Crystal; Symmetry; Functional; Result
V5Cr; Cmmm; r2SCAN meta-GGA; "electrons per atom (filled shells, V 3d) 4.0; band centre from the Fermi level (filled shells, V 3d) -1.46 eV; electrons per atom (filled shells, Cr 3d) 5.3; band centre from the Fermi level (filled shells, Cr 3d) -1.54 eV"
La4RuGe; C2/c; r2SCAN meta-GGA; "field gradient Vzz (Ru) 15.0 ×10²¹ V/m²; field gradient's asymmetry (Ru) 0.06; quadrupole coupling size (Ru) 167 MHz; highest NQR line (Ru) 49.9 MHz; field gradient Vzz (Ge) 6.71 ×10²¹ V/m²; field gradient's asymmetry (Ge) 0.39"
orthorhombic CaYbAgSi3; Fmmm; r2SCAN meta-GGA; "states at the Fermi level per eV per atom of its element (Ca 3d) 0.29; states at the Fermi level per eV per atom of its element (Yb 5d) 0.31; states at the Fermi level per eV per atom of its element (Yb 4f) 0.81; states at the Fermi level per eV per atom of its element (Ag 4d) 0.029; states at the Fermi level per eV per atom of its element (Si 3p) 0.15"
monoclinic CaLa2VO6; P2_1/c; r2SCAN+U; mean spins with what they induce (V) 1 μB
monoclinic C10H11F3O2S; P2_1; r2SCAN+rVV10 shifted to the HSE06 gap; "onset of direct absorption at 1 per μm 4.70 eV; calculated onset above band gap 0.03 eV; onset of direct absorption at 10 per μm 5.02 eV; direct absorption at 589 nm 0.00 per μm; efficiency of an ideal solar cell 0.5 μm thick by direct absorption 0.0 %"
monoclinic La3Co2Al3; C2/m; r2SCAN meta-GGA; "plasma frequency 2.38 eV; rms Fermi velocity 3.16 ×10⁵ m/s; resistivity times mean free path 28.7 ×10⁻¹⁶ Ω m²; lowest plasma frequency 1.86 eV; highest plasma frequency 2.70 eV; resistivity times mean free path along best axis 22.3 ×10⁻¹⁶ Ω m²"
triclinic C18H20Cd2N10O12; P-1; r2SCAN with spin–orbit coupling; r2SCAN gap with the coupling 2.92 eV
Ca4Pd2AgAu; R-3m; r2SCAN meta-GGA; "shear modulus 22.0 GPa; Young's modulus 58.0 GPa; Poisson ratio 0.32; density 6.15 g/cm³; hydrostatic bulk modulus 52.6 GPa; universal anisotropy index 0.03"
Y2Cu4P5; I4/mmm; r2SCAN meta-GGA; mean interband ε2 from 800 to 2500 nm 25
Cs3Sn2GeBr9; P-3m1; r2SCAN+rVV10 shifted to the HSE06 gap; "refractive index at long wavelengths 2.59; electronic permittivity 6.69; refractive index at 589 nm 2.81; birefringence at long wavelengths 0.004; birefringence at 589 nm 0.002; onset of direct absorption at 1 per μm 0.79 eV"
hexagonal Zr5CAs3; P6_3/mcm; r2SCAN meta-GGA; formation energy -1.1 eV/atom
monoclinic Ba2RhAu; P2_1/m; r2SCAN meta-GGA; "mean Bader charge (Ba) 1.15 e; mean Bader charge (Rh) -1.21 e; mean Bader charge (Au) -1.08 e"
orthorhombic Te2SeO7; Pmn2_1; r2SCAN+rVV10; bulk modulus 35 GPa
orthorhombic Ca2Pt2Si3; Cmcm; r2SCAN meta-GGA; "nearest neighbours (Si–Si) 2.33 Å; nearest neighbours (Pt–Si) 2.41 Å; nearest neighbours (Ca–Si) 2.90 Å"
GeVS2; P63/mmc; r2SCAN meta-GGA; "mean Bader charge (Ge) 0.34 e; mean Bader charge (V) 1.42 e; mean Bader charge (S) -0.88 e"
tetragonal TiPd5Cu2; I4/mmm; r2SCAN meta-GGA; "width of hyperbolic range 0.00 eV; mean interband ε2 from 800 to 2500 nm 58"
tetragonal Sr2TaMoO6; I4/m; r2SCAN+U; "electrons per atom (filled shells, Ta 5d) 2.4; band centre from the valence band top (filled shells, Ta 5d) -5.41 eV; electrons per atom (filled shells, Mo 4d) 4.1; band centre from the valence band top (filled shells, Mo 4d) -3.18 eV; electrons per atom (filled shells, O 2p) 5.1; band centre from the valence band top (filled shells, O 2p) -4.00 eV"
tetragonal Zr12AgZn3; P4/mmm; r2SCAN meta-GGA; "reflectance (450 nm) 55 %; reflectance (550 nm) 63 %; reflectance (633 nm) 64 %; reflectance (650 nm) 63 %"
tetragonal MgHfGa6; P4/mmm; r2SCAN meta-GGA; "interband ε2 (3 eV) 17; interband ε2 (5 eV) 7.2"
orthorhombic Ba3InAs3; Pnma; r2SCAN meta-GGA; r2SCAN gap without the coupling 0.78 eV
Li6Ho(BO3)3; P21/c; r2SCAN meta-GGA; bulk modulus 86 GPa
hexagonal Sc6FeIn2; P-62m; r2SCAN meta-GGA; "states at the Fermi level per eV per atom of its element (Sc 3d) 0.63; states at the Fermi level per eV per atom of its element (Fe 3d) 0.51; states at the Fermi level per eV per atom of its element (In 5s) 0.016; states at the Fermi level per eV per atom of its element (In 5p) 0.28"
ScMgPtZn; F-43m; r2SCAN meta-GGA; "permittivity at 633 nm (ε1) -6.2; permittivity at 633 nm (ε2) 5.6"
monoclinic Au8GaSb2; C2/m; r2SCAN meta-GGA; resistivity times mean free path along worst axis 18.8 ×10⁻¹⁶ Ω m²